With hybrid DFT (HSE06), we obtain for Y9Ga5S21 (R3, #146) a magnetic moment of 0.00 μ_B/atom.
Calculations on FeS2O6 (P-1) with Boltzmann equation in r²SCAN+U (remark: without scattering by spins) yield a κL,max/κL,min at 300 K from the r²SCAN+U phonon BTE of 1.57, a lattice thermal conductivity along the least conductive direction at 300 K (BTE, r2SCAN+U) of 1.67 W m-1 K-1 and an average lattice thermal conductivity at 300 K (r2SCAN+U) of 2.08 W m-1 K-1.
With Boltzmann equation in r²SCAN, we obtain for Cs3BS3 (P21/c) a Wigner coherence term as a fraction of the total lattice thermal conductivity at 300 K (r2SCAN, Boltzmann transport) of 42.53 %, a ratio of largest to smallest principal lattice thermal conductivity at 300 K from the phonon Boltzmann equation at the r²SCAN level of 1.39, a minimum over directions of the lattice thermal conductivity κl at 300 K from r2SCAN Boltzmann transport of 0.28 W m-1 K-1, a mean relative spectral width of the phonon modes at 300 K from Boltzmann transport theory at the r²SCAN level of 7.51 % and an average κL (r2SCAN, 300 K) of 0.338 W m-1 K-1.
Calculations on Ba5Bi3O11 (Amm2, #38) with r²SCAN+rVV10 yield a formation enthalpy of -2.17 eV atom⁻¹.
With r²SCANh, we obtain for Sr2Ti6O11N2 (C2/m, #12) a high-frequency relative permittivity of 5.22, a lowest zone-center optical phonon frequency of 66 cm⁻¹ and a maximum phonon frequency ω_max at Γ (with NAC) of 924 cm⁻¹.
Calculations on ZrTi2N (Cmmm, #65) with r²SCAN, from the optical spectrum yield a plasma frequency ωp of the free electrons of 3.54 eV.
With DFT (r2SCAN), we obtain for a (110)-oriented surface of HfTa3Si2 (Fmm2, #42) a surface energy σ of 2.54 J m⁻².
With DFT (r2SCAN), we obtain for CuCrVS4 (Imma, #74) a mass density of 4.09 g cm⁻³, an energy above the convex hull of competing phases of 3 meV atom⁻¹, a cohesive energy Ec of 4.35 eV atom⁻¹ and a total DOS at the Fermi energy of 0.33 per eV per atom.
Calculations on Y2NiIn2Sn4 (Cmmm) with DFT (r2SCAN) yield a G of 41 GPa and an E of 103 GPa.
Calculations on a (001)-oriented surface of CsCuSe2 (P21/c, #14) with DFT (r2SCAN) yield a surface energy σ of 0.14 J m⁻².
Calculations on Mg2CoAl8 (P4/mmm) with DFT (r2SCAN) yield a B0 of 87 GPa.
With DFT (r2SCAN), we obtain for Ru4Rh5 (I4/mmm, #139) a relative width of the superconducting gap distribution on the Fermi surface in r2SCAN, with any spin-orbit coupling correction of 42 %, a London magnetic penetration depth of the defect-free crystal (r2SCAN plus any SOC correction) of 38 nm, an intrinsic coherence length ξ0 (r²SCAN, SOC-corrected where applicable) of 396 nm, a λ × mean-squared phonon energy from r2SCAN (SOC correction included, if any) of 235 meV² and an ω_log (r2SCAN, with any SOC correction) of 21.8 meV.